First-principles data

GaMe3 adsorbed on fluorinated bixbyite In2O3(111), with 10.1 F per nm², molecularly adsorbed at 0.56 per nm² / r2SCAN+rVV10 (remark: one of several forms of this termination; at best metastable, as a reacted form is lower in r2SCAN+rVV10; a bond of the surface opens) / surface deformation energy 0.81 eV / adsorbate preparation energy 0.62 eV / adsorbate-slab interaction energy, excluding deformation energies -2.59 eV / adsorption energy contribution from nonlocal vdW correlation -0.38 eV
stack of α-In2Se3-type In2S3 (fourfold side down), α-In2Se3-type In2S3 (fourfold side up) and α-In2Se3-type In2S3 (fourfold side up) (bottom to top) in AbBcA BaCcB CbAaC stacking, site order: bottom to top, uppercase = anion / HSE06 on r2SCAN+rVV10 geometries (remark: not checked against measurements) / mean electrostatic potential at the atomic positions in layer 2 referenced to that in layer 1 (bottom layer counted first) 9.1 mV / mean electrostatic potential at the atomic positions in layer 3 referenced to that in layer 2 (bottom layer counted first) 1675.8 mV
beta-Si₃N₄, Taᵢ, charge +3, spin 1, about S6 symmetry, nucleus: N with 3 Si at 1.72 to 1.75 Å, 3.25 Å from the atom with the most spin, mean of 6 alike / r2SCAN on HSE06 geometries / ¹⁴N nuclear quadrupole coupling constant -1.97 MHz / site spin magnetisation (Voronoi-cell integration) 0.017 electrons
P in the symmetric tilt Σ3(112)/[1-10] GB of fcc Ir, 1 solute atom per 0.72 nm² / RPBE (remark: only its sign in r2SCAN was checked against measurements) / free-surface minus interface segregation energy per solute atom (Rice-Wang, negative = embrittling), with the solute at its as-cleaved surface site -2.34 eV
α-quartz SiO₂, V_Si–C_Si center, charge 0, atom: Si with 4 O at 1.59 to 1.70 Å, 1.6 Å from the defect / r2SCAN ΔSCF (remark: such values missed their lab check; the frozen core may make Si's shifts 10 to 20% too large) / change in silicon 2p binding energy from its perfect-crystal value 0.48 eV / initial-state contribution to the Si 2p core-level shift relative to the perfect crystal 0.57 eV / core-hole screening component of the silicon 2p XPS chemical shift vs. the defect-free crystal -0.09 eV
adsorbed Ni(CO)₂ on NiAl(110) (mixed Al/Ni termination, Al(CH₃) precoverage 5.3 nm⁻²), slab cell with a surface area of 0.94 nm² / rev-vdW-DF2 (remark: this method missed its lab check on clean surfaces) / formation energy referenced to solid Ni and gas-phase CH₄, H₂O and H₂ 2.53 eV / adsorption energy relative to that on the clean surface (positive = destabilized) -0.53 eV
antiparallel-stacked ZrSe₂ bilayer in the AbC AcB configuration, biaxially strained by -4%, stacking written from the bottom layer up, anion sites capitalized / rev-vdW-DF2 (remark: not checked against measurements; rough, as the gap is nearly or fully closed) / VBM relative to the vacuum level above -5.287 eV / energy of the conduction band bottom with the top-side vacuum level set to zero -5.482 eV
Ge-doped InGaZnO₄ (R3m, 25% of Ga sites substituted, 3.1×10²¹ cm⁻³), non-SOC calculation, crystal with distinct Ga and Zn layers, ordered array of charge-neutral dopants, undoped lattice constants from r2SCAN / TASK on r2SCAN geometries (remark: not checked against measurements) / rigid-band Fermi level above the CBM of the pristine host at the same electron density 1.899 eV / DOS(EF) of the pristine host under equivalent rigid-band electron doping 3.3e+21 per eV per cm³
BN (F-43m, No. 216), 1/2[1-10](111) slip, shuffle set, 3% tensile strain normal to the slip plane, including work against the constant normal stress / PBEsol on r2SCAN geometries (remark: not checked against measurements; the crystal is soft or unstable, so it depends on the cell's height) / unstable stacking energy, atoms relaxed laterally as well as along the fault normal 5797 mJ/m²
neutral Rb atom interacting with a neutral Au atom in vacuum, lowest-energy electronic solution found, head-on encounter, energy as ECM / scalar-relativistic LDA (remark: not checked against measurements) / distance of closest approach at 1000 eV 0.712 angstrom / distance of closest approach at 3000 eV 0.520 angstrom
diamond cubic Si (Fd-3m, No. 227), Cl_Si, charge +2, spin 1/2, about C2v symmetry, nucleus: Si with 4 Si at 2.35 to 2.37 Å, 3.54 Å from the atom with the most spin, mean of 2 alike / PBEsol on HSE06 geometries (remark: another electronic state than HSE06's) / site spin magnetisation (Voronoi-cell integration) 0.006 electrons
gaseous InF3(NHMe2), name: (dimethylamine)trifluoroindium / ωB97M-V without VV10//ωB97X-D3(BJ) / electric dipole moment 6.49 D
CuS2 (Pnnm) / TASK (remark: not checked against measurements) / specific Sharvin conductance, (111) plane 0.614 ×10¹⁵ S/m² / average Sharvin conductance per unit area over all plane orientations 0.613 ×10¹⁵ S/m²
SiCl adsorbed on Si-terminated tetragonal WSi₂(112), slab cell with a surface area of 1.24 nm² / r2SCAN+rVV10//rev-vdW-DF2 (remark: not checked against measurements; the surface itself rearranges) / average formation energy ΔE_form per adsorbed species at 6.4 adsorbates/nm², with gaseous SiH₄, HCl and H₂ as references -1.23 eV / average formation energy ΔE_form per adsorbed species at 10.5 adsorbates/nm², with gaseous SiH₄, HCl and H₂ as references -0.95 eV
clean GaAs(001)-β2(2×4), reaction In(CH3)3(g) → In(CH3)2* + CH3* (dissociative adsorption) at the two atoms of one dimer (bare As and bare As), the dimer is a top one, 2.55 nm² cell / RPBE//r2SCAN+rVV10 (remark: not checked against measurements) / precursor-state adsorption energy before reaction (negative = bound) 0.21 eV / ΔE_rxn from the separated reactants to the product -0.37 eV
gas-phase dissociative electron attachment e⁻ + c-C5HF7 → C5HF6⁻ (SMILES F[C]1C(F)=CC(F)(F)C1(F)F) + F, parent molecule: 1,3,3,4,4,5,5-heptafluorocyclopentene / ωB97M-V//ωB97X-D3(BJ) (remark: not checked against measurements) / thermodynamic threshold energy at 0 K 2.36 eV
clean Ru(0001) surface, reaction [C6H15O3Si]* + Ru(PhEt)(Et-chd) → [C6H15O3Si]Ru(PhEt)* + Et-chd (Ru(PhEt)(Et-chd) = (1-ethyl-1,4-cyclohexadiene)(ethylbenzene)ruthenium) at a full inhibitor layer of trimethoxy(propyl)silane (bound by Si(nPr)(OMe)3 → SiC6H15O3* + ½ H2; 1.9 per nm²), less one molecule per cell,, A = 1.57 nm², P = 10 Pa / transition-state theory on r2SCAN+rVV10 (remark: not checked against measurements; from a constrained structure, not a true saddle; the constraint may raise the top; with estimated vibrations) / common logarithm of the net per-site reaction rate in s⁻¹ at 150 °C, competition from other reactions ignored -34.0 / common logarithm of the net per-site reaction rate in s⁻¹ at 250 °C, competition from other reactions ignored -25.0 / common logarithm of the net per-site reaction rate in s⁻¹ at 350 °C, competition from other reactions ignored -19.1
alpha-Al2O3 (R-3c), interstitial O, in its lowest form at each charge / HSE06 hybrid DFT (remark: not checked against measurements) / V_rel (q = 0) 7.7 Å3 / strain derivative of the formation energy in charge state 0 under tensile biaxial strain in the (001) plane -224 meV/% / dE_f/dε for uniaxial stress ∥ [100] (ε > 0 in tension, q = 0, min. over orientations) -100 meV/% / strain sensitivity of the defect formation energy under [100] uniaxial tensile stress, signed maximum over orientations (q = 0) -36 meV/%
gaseous Ru(dmbd)⁺, doublet, cation of: (2,3-dimethylbutadiene)ruthenium / ωB97X-D3(BJ) / zero point energy (ZPE) 3.939 eV
monoclinic HfO₂ (P2₁/c, No. 14), Cd_Hf, μ_tot(q = +1) = 1 μB, μ_tot(q = 0) = 0 μB / r2SCAN meta-GGA (remark: the same atoms are lower as another defect; such values missed their lab check) / effective vibrational quantum ħΩ at charge +1 along the generalized coordinate Q between charge states +1 and 0 24 meV / Franck–Condon energy EFC in final charge state 0, from the ground-state geometry of initial charge state +1 0.91 eV / dimensionless Huang–Rhys coupling constant S for the defect relaxing in charge state 0 from its charge +1 geometry 23 / effective vibrational quantum ħΩ at charge 0 along the generalized coordinate Q between charge states +1 and 0 32 meV / emission bandwidth at 0 K for electron capture by a center of charge +1 0.52 eV
gaseous AlCl2(OtBu), name: (tert-butoxo)dichloroaluminium / PBE0-D3(BJ)//ωB97X-D3(BJ) (remark: not checked against measurements; an electronic state is unsure) / vertical IE 10.22 eV
gas-phase dissociative electron attachment e⁻ + InCl2(OtBu) → InCl2 + OtBu⁻ / r2SCAN-D4//ωB97X-D3(BJ) (remark: not checked against measurements) / thermodynamic threshold energy at 0 K 1.12 eV
a-InZnO (In:Zn = 1:1), O atom (bonded to 3 In and 1 Zn at 1.92 to 2.26 Å), pristine, quenched model 4 / r2SCAN meta-GGA (remark: such values missed their lab check; a learned potential made the glass; the sign means little, as η is near 1) / C_Q(¹⁷O) -1.72 MHz / EFG asymmetry parameter η 0.91
wurtzite AlN (P63mc), vacancy of Al next to a vacancy of N, charge 0 / r2SCAN meta-GGA / mean QTAIM charge q(N) of 2 atoms 2.5 Å from the centre of the defect -2.32 e / QTAIM charge of a single N atom 2.6 Å away from the defect centre -2.32 e / mean QTAIM charge q(Al) of 2 atoms 2.7 Å from the centre of the defect 2.32 e / QTAIM charge of a single Al atom 2.9 Å away from the defect centre 2.40 e / QTAIM charge of a single Al atom 3.0 Å away from the defect centre 2.36 e / mean QTAIM charge q(Al) of 2 atoms 3.2 Å from the centre of the defect 2.40 e